First-principles data

Cs4AgAuAs2 (space group C2/m)
functional: r²SCAN+rVV10
E_hull: 0.0 meV/atom
E_coh per atom: 2.59 eV/atom
mass per unit volume: 5.80 g cm⁻³
heat of formation with spin-orbit effects included: -0.559 eV/atom

RbCa2ReN4 (space group Pmn2_1, no. 31)
functional: r²SCAN
average Bader charge of Rb: 0.77 e
average Bader charge of Ca: 1.52 e
average Bader charge of Re: 2.26 e
average Bader charge of N: -1.52 e

YSc2ZrAs4 (space group P2/m, no. 10)
functional: r²SCAN
number of 4p electrons per arsenic atom in filled states: 4.0
occupied As 4p band center relative to the Fermi level: -3.23 eV

C17H14CoN2O4 (space group P-1, no. 2)
functional: r²SCAN+rVV10
valence-band separation Ev1 − Ev2 within the VBM spin channel: 0.01 eV
energy separation between the spin-up and spin-down valence-band maxima: 0.52 eV